* 4H-silicon carbide, Si-site Al next to a C monovacancy, on the hexagonal site of C and the quasi-cubic site of Si, net spin 1 μB at charge 0 and 0 μB at charge -1: HSE06 (remark: the spin is unsure; such values missed their lab check) full width at half maximum of the emission band at 0 K for hole capture at charge -1 0.41 eV